Simulation summary

boron interstitial solute in the (112)[1$\bar{1}$0] symmetric tilt grain boundary of WSi$_2$ with the C11b structure (solute coverage of one atom per 0.82 nm²) was studied in DFT (r2SCAN) (remark: not checked against measurements), where its segregation energy from an interstitial site in bulk WSi2 (negative if bound) (most stable site) equals -2.26 eV.